Calculated properties

Compound, Symmetry, Theory, Computed band gap E_g [eV]
Cr2Mo8NbTa, C2/m, AM05, 0.00